First-principles data

We ran DFT-PBEsol on polar o-Hf0.5Zr0.5O2 co-doped on the cation sublattice with La (12.5%) and W (6.25%) (0 GPa, one Hf13Zr13La4W2O64 quasirandom supercell, spatially uniform +P to −P switching, cross-plane oxygen motion through Pbcm) (remark: the same calculation in r2SCAN+rVV10 missed its lab check; real films switch at far lower fields) and found that its intrinsic coercive field for forward switching, from the steepest slope of the energy path is 16.4 MV/cm and its backward intrinsic coercive field (maximum-slope estimate from the switching path) is 20.7 MV/cm. When an F atom (bonded to Ge of the surface; F-surface Ge 1.79 Å) of reacted XeF2 (split into Xe (with no bond to the surface) and 2 × F (on Ge)) on Ge(100)-(2×1), with one H on each dimer atom (coverage 0.78 per nm²) is calculated with r²SCAN ΔSCF on r²SCAN+rVV10 geometries (remark: its lab check passed, but had no case like this; other products may be lower), the F 1s BE (vs. E_vac of the adsorbate-free surface, one-point calibration to experiment) is 689.17 eV. When Sc replacing Al adjacent to Li replacing Al (Sc_Al–Li_Al) in AlN (charge 0, spin 1, about Cs symmetry, nucleus: Al with 4 N at 1.87 to 1.89 Å, 1.89 Å from the atom with the most spin, mean of 2 alike) is calculated with r²SCAN on HSE06 geometries (remark: the isotropic part lacks core polarization), the isotropic hyperfine parameter a for ²⁷Al is -12.6 MHz and the ²⁷Al anisotropic hyperfine constant b (A∥ = a + 2b) is 0.48 MHz. We ran PBEsol ΔSCF on r²SCAN+rVV10 geometries on an N atom (in C6H14N; bonded to 2 C, and to 2 Cu of the surface) of the adsorbed product of the step SiH3(NiPr2) → SiH3* + NiPr2* on uncovered (111) face of copper (areal coverage of 1.14 per square nanometer) (remark: its lab check passed, but had no case like this; the product may have lower forms) and found that its BE(N 1s) relative to the Fermi edge with single-line experimental calibration is 397.54 eV. We ran LAK on r²SCAN geometries on cubic SiC (3C, F-43m) with 6.25% of the silicon atoms replaced by beryllium (3.0×10²¹ cm⁻³) (neutral dopants in a periodic supercell, lattice constants fixed at the undoped r2SCAN values, -43m site symmetry, without SOC) (remark: not checked against measurements) and found that its calculated undoped host band gap is 2.134 eV. We ran RPBE//r²SCAN+rVV10 on the reaction Al* + 3 F* + 3 CH3SH(g) → Al vacancy + Al(SCH3)3(g) + 3 HF(g) at a top Al atom (originally bonded to 3 O and 3 F) on surface-fluorinated α-Al2O3(0001), 15.3 F nm⁻² (1.37 nm² surface cell) (remark: r2SCAN+rVV10 missed its lab check on which materials etch) and found that its overall reaction energy per atom removed is 4.67 eV. We ran optB88-vdW//rev-vdW-DF2 on the dissociation of adsorbed CH3NCCH2 into adsorbed CH3N and CH2C on the Al-terminated Ni2Al3(10-11) surface (remark: the same calculation in rev-vdW-DF2 missed its lab check; the barrier may be far too high, as the path may not begin at the reactant's lowest pose) and found that its Ea from the adsorbed reactant is 1.56 eV and its TS energy vs. gas-phase reactant is -1.73 eV. When a vacancy on the O sublattice adjacent to Ca replacing Hf (V_O–Ca_Hf) in baddeleyite-type HfO2 (oxygen site having 3 hafnium neighbours, mean distance 2.08 Å, excess of spin-up over spin-down worth 0 μB at charge +2 and 1 μB at charge +1, charge +2 relaxed to a metastable form) is calculated with DFT-HSE06 (remark: may be a broken-symmetry spin state; one charge is never the lowest (negative U)), the mass-weighted displacement ΔQ between charge states +2 and +1 is 3.30 amu^½ Å and the ΔR_max between charge states +2 and +1 is 0.14 Å. We ran r²SCAN+rVV10 on InCp adsorbed on bare wurtzite ZnO(10-10) (adsorbed without dissociation, 0.75/nm²) (remark: partly dissociated, with a bond stretched by over 18%) and found that its largest change in In-C bond length on adsorption is 1.295 Å. When Co diffusion in bulk hcp Ru is calculated with DFT-r2SCAN (remark: this method missed its lab check), the energy of substitutional Co relative to the lowest-energy Co configuration there is 0.00 eV and the relative energy of the substitutional Co–vacancy pair on Ru sites, referenced to the most stable Co state there is 2.76 eV. When a C atom (in C2H5; bonded to 2 H and C, and to In of the surface) of the adsorbed product of the step ZnEt2 → ZnEt* + Et* on bare InAs(110) (coverage 0.64 per nm²) is calculated with r²SCAN+rVV10 (remark: the product may have lower forms), the C–H bond length is 1.09 Å, the r(C-C) is 1.52 Å, the C–In(surf) bond length is 2.19 Å and the height relative to the topmost heavy atom of the surface before adsorption is 1.7 Å. We ran HSE06 on r²SCAN+rVV10 geometries on non-polar orthorhombic (Pbcn) HfO2 with Al on 3.12% of the cation sites and P on 3.12% of the cation sites (stress-free, one quasi-random Hf30AlPO64 cell) (remark: not checked against measurements) and found that its calculated bandgap (counting any defect levels) is 5.98 eV. We ran ωB97X-D3(BJ) on an intermediate of the gas-phase ligand exchange Ru(EtCp)(dmpd) + AlCl3 → Ru(dmpd)Cl + Al(EtCp)Cl2 (singlet, with both the old and the new bonds; dmpd: 2,4-dimethylpentadienyl) and found that its entropy relative to the separated reactants at 298 K and 1 bar is -188.2 J/(mol K), its ruthenium–chlorine interatomic distance for the additional bond joining the reactants is 2.60 Å, its Mayer bond index of the additional Ru–Cl bond joining the two reactants is 0.38 and its Hirshfeld partial charge summed over the first reactant's atoms is 0.17 e. When a Ga atom (bonded to 4 O; 2.58 Å from the defect) at an O vacancy holding two H (charge +2; as one H on metal and a hydroxyl; the missing O was bonded to 1 In, 1 Ga and 1 Zn; nearest metals Ga at 2.1 Å, Zn at 2.2 Å, In at 2.7 Å, Ga at 2.8 Å and Zn at 3.1 Å) in amorphous In-Ga-Zn oxide (In:Ga:Zn = 1:4:1) is calculated with DFT-r2SCAN (remark: not checked against measurements; a learned potential made the glass; without the cell's charged background, about 0.2 eV higher per unit of positive charge; with the core hole its sign may differ), the Ga 1s BE shift (initial state only) vs. mean Ga BE of the defect-free film is 0.30 eV and the change in the atom's initial-state Ga 1s binding energy on introducing the defect is 0.20 eV. We ran HSE06 on r²SCAN geometries on an O atom (bonded to 2 In and 1 Ga; 3.24 Å from the defect) at an O vacancy with one H 3.0 Å away (charge -1; as H on metal; the missing O was bonded to 1 Ga and 2 Zn; the metals nearest to the vacant site are Ga at 1.6 Å, Zn at 1.7 Å, Zn at 2.0 Å, Zn at 3.0 Å and Zn at 3.2 Å) in amorphous In-Ga-Zn-O (In:Ga:Zn = 5:1:3) (remark: such values missed their lab check; a learned potential made the glass; it may ionize in a larger cell; metals trap two of the electrons, and in HSE06 such forms are almost never as stable as charge +1; the sign means little, as η is near 1) and found that its ¹⁷O quadrupole coupling constant (C_Q) is -4.66 MHz. When the etch step (*N)2(*NH)Si(OCH3) + HCl(g) → (*N)2(*NH)SiCl + CH3OH(g) (HCl replacing OCH3) on β-Si3N4(0001) slab capped with 6.0 NH2/nm² and 6.0 NH/nm² (1.50 nm² surface cell) is calculated with transition-state theory on r²SCAN+rVV10 (remark: this method missed its lab check on barriers; a higher saddle may lie on the way; the saddle may be that of another motion), the log10 of the reaction rate per free site in s⁻¹ from the gas phase at 1 Torr and 250 °C is -9.6 and the log10 of the reaction rate per free site in s⁻¹ from the gas phase at 1 Torr and 600 °C is -4.3. We ran DFT-PBEsol on rock salt Zn0.67Mg0.33O with Se on 2.08% of the anion sites (stress-free, one quasi-random Zn32Mg16O47Se cell) (remark: not checked against measurements) and found that its a lattice parameter is 4.277 Å. We ran DFT-r2SCAN on a suspended (111)-oriented film, 0.76 nm in thickness, of CoSi in P213 (12 atomic layers, inequivalent faces, top face Co-terminated and cut 0.71 Å above the next Si layer, ordered Cl overlayer of 3 atoms/nm² on the top face, T = 300 K, transport along [10-1], projected onto atomic spheres) (remark: magnetic here, unlike the bulk, perhaps spuriously; functionals differ widely on its moments) and found that its fraction of the ballistic conductance carried by layer 6 from the top (Si) is 3.1 %, its fraction of the ballistic conductance carried by layer 7 from the top (Co) is 24.3 %, its fraction of the ballistic conductance carried by layer 8 from the top (Si) is 0.8 %, its fraction of the ballistic conductance carried by layer 9 from the top (Co) is 6.7 %, its fraction of the ballistic conductance carried by layer 10 from the top (Si) is 3.7 % and its fraction of the ballistic conductance carried by layer 11 from the top (Co) is 20.8 %. We ran DFT-HSE06 on a Si dangling bond (backed by one Ge, one O and one Si) with B in place of the Si near the interface of HfO2/SiO2 on Si0.5Ge0.5(001) strained to Si (0.6 Å below interface 1 on the Si0.5Ge0.5 side, top SiO2/Si0.5Ge0.5(001) interface) (remark: one site in one model; shallow levels aren't counted) and found that its charge state stable throughout the band gap of Si0.5Ge0.5 is 0.00 e. When SiH(CH3)3 + CH3 → SiH(CH2)(CH3)2 + CH4 (abstraction, gas phase) is calculated with ωB97X-D3(BJ), the entropy of activation at 298 K and 1 bar (doublet pathway, from separated reactants) is -119.0 J/(mol K) and the ZPE contribution to ΔH‡ relative to the separated reactants on the doublet surface is -2.6 kJ mol⁻¹. When one Kr atom in vitreous Zr2Al2O7 (in the limiting constriction of one cell, whose centre lies 0.89 Å from the nearest atom of the undistorted network, shortest contact 2.59 Å for Kr···O) is calculated with PBE0-D3(BJ) on r²SCAN+rVV10 geometries (remark: not checked against measurements; a learned potential made the glass; bonds of the glass change; the gas only turns or shifts at the saddle; a lower path may be missing), the permeation barrier (highest point on the lowest-barrier path through the glass, relative to the free gas) is 6.02 eV and the activation energy for diffusion, from the most stable site to the top of the easiest path through the glass is 2.29 eV. We ran RPBE//r²SCAN+rVV10 on the reaction SiH(NMe2)3 → SiH(NMe2)2* + NMe2* (dissociative adsorption) on clean anatase (101) face of TiO2 (1.16 nm² supercell) (remark: not checked against measurements) and found that its adsorption energy E_ads of the reactant (negative = exothermic) is 0.72 eV, its reaction energy ΔE (separated reactants → product) is 0.70 eV and its ΔE from isolated reactants to the product in its lowest-energy configuration found is 0.40 eV. We ran PW6B95-D3(BJ)//ωB97X-D3(BJ) on the insertion SiH2Cl2(g) + GeH2(g) → GeH2ClSiH2Cl(g) (remark: the same calculation in ωB97M-V missed its lab check on activation energies) and found that its enthalpic barrier at 298 K from infinitely separated reactants along the singlet reaction path is -3.8 kJ mol⁻¹. We ran rev-vdW-DF2 on the band of the C-O stretch of O bonded to C and Hf (mixed with the rock of CH3 bonded to C; the higher in wavenumber of 2 such; one mode per cell) at the reacting site after the step O-H* + Hf(OiPr)4 → O-Hf(OiPr)3* + iPrOH on (101) surface of α-cristobalite SiO2 with 4.9 Q³ silanols/nm² (cell area 1.6 nm²) (remark: the product may have lower forms) and found that its d_avg of the bonds involved in the stretching mode is 1.428 Å. When an In atom (bonded to 5 O at 2.07 to 2.16 Å) in indium zinc oxide (amorphous, 5 In per 1 Zn) (defect-free, melt-quenched sample 3) is calculated with HSE06 on r²SCAN geometries (remark: such values missed their lab check, which had only other elements; a learned potential made the glass), the nuclear quadrupole interaction constant C_Q(¹¹⁵In) is 259 MHz. We ran DFT-r2SCAN on P on N's site next to interstitial N in wurtzite GaN in P63mc (charge +1, C1 symmetry, local vibrational mode: the highest of 6 found about its light atoms) and found that its ω_harm is 793 cm-1 and its ν̃_harm (¹⁴N → ¹⁵N at an N 1.74 Å from the defect P) is 783 cm-1. We ran r²SCAN on HSE06 geometries on C on B's site next to O on N's site in BN in F-43m (charge +1, spin 1/2, about C3v symmetry, nucleus: B with 4 N at 1.55 to 1.60 Å, 2.57 Å from the atom with the most spin, mean of 6 alike) and found that its nuclear quadrupole coupling constant of ¹¹B is 0.60 MHz and its spin density integrated over the atom's Voronoi cell is 0.009 electrons. We ran LAK with a full core hole on r²SCAN geometries on an O atom (neighbours Ga at 1.83 Å (which has 4 O), Ga at 1.84 Å (4 O), Zn at 2.06 Å (4 O)) in amorphous In-Ga-Zn oxide (In:Ga:Zn = 2:3:1) (defect-free, quenched sample 1, 1 eV broadening, energy scale calibrated to ZnO's measured peak) (remark: not checked against measurements; a learned potential made the glass) and found that its O K-edge absorption intensity at the top of peak 1 of 2 (as a cross section) is 1.19 Mb and its X-ray absorption cross-section σ at the 2nd of 2 O K-edge peaks is 1.03 Mb. When a H interstitial adjacent to P replacing Te (H_i–P_Te) in ZnTe (charge 0, C3v symmetry, local vibrational mode: the 2nd highest of 7 found about its light atoms, a bend or wag of H across its bond to P, 2-fold degenerate) is calculated with DFT-r2SCAN (remark: the defect has a further local mode, which wasn't calculated), the harmonic frequency shift on replacing the defect's hydrogen with deuterium is -127.5 cm-1 and the harmonic isotopic frequency ratio ω_H/ωD (D substituted for the H atom of the defect) is 1.322. We ran rev-vdW-DF2 on AlH3(N(CH3)3) adsorbed on Al/Co-terminated CoAl(110) precovered with 6.6 Cl per nm² (surface cell area 0.91 nm²) (remark: the layer rearranges into a higher form than its reference, and a lower one may exist) and found that its net QTAIM charge on the adsorbate is 0.50 e, its adsorbate-induced work function change is -1.60 eV and its harmonic ν_max of the adsorbate is 3071 cm-1. When a Ga atom (bonded to 5 O; 2.42 Å from the defect) at interstitial H (charge -1; as a hydroxyl; nearest metals Ga at 2.4 Å, Ga at 2.4 Å, Ga at 2.9 Å, Ga at 3.3 Å and Ga at 3.4 Å) in amorphous-phase Ga2O3 is calculated with LAK on r²SCAN geometries (remark: such values missed their lab check; a learned potential made the glass; metals trap two of the electrons; includes a lasting rearrangement of the glass), the NQCC C_Q for Ga-71 is -25.1 MHz. When dissociation of adsorbed Si2H6 into 2 adsorbed SiH3 on Mo(110) at a Br precoverage of 3.6 nm⁻² (surface cell area 1.12 nm²) is calculated with RPBE//rev-vdW-DF2 (remark: not checked against measurements; an adsorbate has partly split; it may split as it lands; an adsorbed state may be short-lived), the energy change of the surface reaction, each species adsorbed on its own is -0.36 eV.